Computed values

| Compound | Symmetry | Case | Functional | Remark | Result |
|---|---|---|---|---|---|
| a 5-layer stack of H-MoTe2 in AbA BcB CaC BcB CaC stacking | - | sites lettered from the bottom, anions in capitals | HSE06 on r2SCAN+rVV10 geometries | not checked against measurements | calculated band-gap energy 1.33 eV |
| Cl-terminated Si(100)-(2×1) (one Cl per dimer atom) | - | recoil ejection of SiCl from the surface, whole-group recoil of SiCl (3 Si-Si bonds to the surface, Si depth 1.94 Å below the highest atom), polar angle 50° from the outward normal, random unblocked azimuth, 1.18 nm² cell, 0 K | DFT (r2SCAN) | this method missed its lab check on differences between elements' cohesive energies | neutral SiCl removal energy at frozen geometry 6.23 eV |
| wurtzite AlN | P63mc | Co on Al's site, net spin 5 μB at charge +1 and 4 μB at charge 0 | DD-r2SCAN | - | E(+1/0) - E_VBM 0.97 eV; E_CBM - E(+1/0) 5.68 eV |
| H/W(110) at a coverage of 14.2 atoms/nm² | - | recoil ejection of WH from the surface, WH incl. shared ligands, outward surface-normal recoil of 11.74 eV (one trajectory), 10 W-W, 2 W-H, 2 H-W surface bonds, W 1.10 Å below the top atom, 0.85 nm² cell, 0 K, fragment: kicked atoms plus attached ligands, detached ones removed | r2SCAN molecular dynamics | - | E_kin,n of the outgoing fragment at 16.19 fs 10.27 eV; E_kin,n of the outgoing fragment at 31.59 fs 8.42 eV; E_kin,n of the outgoing fragment at 48.69 fs 6.87 eV; E_kin,n of the outgoing fragment at 70.22 fs 4.77 eV; E_kin,n of the outgoing fragment at 94.42 fs 3.08 eV; E_kin,n of the outgoing fragment at 125.22 fs 1.97 eV |
| GaAs | - | Mg–H complex (Mg_Ga–Hᵢ), charge 0, atom: Mg with 1 H at 1.93 Å and 3 As at 2.48 to 2.51 Å, part of the defect | r2SCAN ΔSCF | such values missed their lab check, which had only other elements; one k-point can split like atoms by about 0.3 eV; the frozen core may make Mg's shifts 10 to 20% too large | Mg 2p BE shift referenced to the magnesium-on-gallium defect with charge -1 0.79 eV; initial-state term of ΔE_B(Mg 2p) (reference: Mg on the Ga site, defect charge -1) 0.74 eV; Mg 2p XPS shift due to final-state effects (referenced to magnesium substituting for gallium in the -1 charge state) 0.05 eV |
| MoSi₂ | No. 139 | substitutional Sc on the Si site, rich limits from the elemental reference phases or the onset of spontaneous vacancy formation, neglecting secondary compound phases | PBEsol on r2SCAN geometries | not checked against measurements; may not be converged with the cell's size | heat of solution of bulk scandium at the Mo-rich limit 0.42 eV; heat of solution of bulk scandium at the Si-rich limit 1.32 eV |
| glassy InGaZnO₄ | - | Zn atom (neighbours O at 1.93, 2.04 and 2.04 Å; H at 1.69 Å; nearest metal Zn at 2.70 Å; 1.69 Å from the defect) at an O vacancy holding one H (charge 0; as H on metal; the missing O was bonded to 1 Ga and 3 Zn; nearest metals Zn at 1.7 Å, Zn at 1.9 Å, Ga at 2.1 Å, Zn at 2.2 Å and In at 3.4 Å) | LAK on r2SCAN geometries | a learned potential made the glass; it may ionize in a larger cell; this form is never the stable one in HSE06 | local s spin magnetization inside the PAW sphere -0.005 electrons; p spin population ρ_p inside the atom's PAW sphere 0.014 electrons; spin-up minus spin-down d occupation in the atom's PAW sphere 0.028 electrons |
| free-standing (001) slab of monoclinic (P21/c) ZrO₂ with 6 cation layers | - | (2×1) slab cell, clean, 1 Ca-for-Zr substitution and 1 V_O per 54 Å² surface unit cell, dopants at the slab centre | r2SCAN on r2SCAN+rVV10 geometries | not checked against measurements; the doped film is only metastable | dopant solution energy per Ca atom, rock-salt CaO consumed and monoclinic ZrO₂ released 1.091 eV per Ca; magnitude of the doping-induced change in the vacuum-level step 0.44 eV |